{"compound": "bixbyite indium oxide", "system": "molybdenum substituting for indium (MoIn), Wyckoff position 24d, coordinated by 6 O at an average distance of 2.19 Å", "method": "DD-RSH-CAM", "remark": "a lower state may be missing; a further charge may be stable", "highest stable charge [e]": 3, "lowest stable charge [e]": 0.00}
{"compound": "h-BN", "space_group": "P63/mmc", "system": "interstitial As", "method": "DFT-HSE06", "remark": "a lower state may be missing; a charge may not be stable; a further charge may be stable; this method missed its lab check", "highest stable charge [e]": 3}
{"compound": "HZO", "space_group": "P-1", "system": "indium substituting for hafnium (InHf), chemically ordered alloy", "method": "r2SCAN with HSE06 band edges", "remark": "this method missed its lab check", "highest stable charge [e]": 1, "lowest stable charge [e]": -1}
{"compound": "baddeleyite (zirconia)", "system": "ruthenium interstitial (Ruᵢ)", "method": "DFT-HSE06", "remark": "a lower state may be missing; a charge may not be stable; the carriers may be the host's own; this method missed its lab check", "highest stable charge [e]": 5}
{"compound": "anatase (titanium dioxide)", "system": "ruthenium substituting for titanium (RuTi)", "method": "DFT-HSE06", "highest stable charge [e]": 4}
{"compound": "GeSi₃", "space_group": "P-4m2", "system": "tungsten interstitial (Wᵢ), chemically ordered alloy", "method": "DD-RSH-CAM", "remark": "a lower state may be missing; this method missed its lab check", "highest stable charge [e]": 1, "lowest stable charge [e]": 0.00}
{"compound": "CuAu-ordered GaAlAs2", "space_group": "P-4m2", "system": "Cu on Ga's site, an ordered alloy", "method": "r2SCAN with HSE06 band edges", "remark": "this method missed its lab check", "highest stable charge [e]": 0.00, "lowest stable charge [e]": -2}
{"compound": "calcium fluoride", "space_group": "Fm-3m", "system": "sodium substituting for calcium (NaCa)", "method": "DFT-HSE06", "remark": "a lower state may be missing; a further charge may be stable; not checked against measurements", "highest stable charge [e]": 1, "lowest stable charge [e]": -1}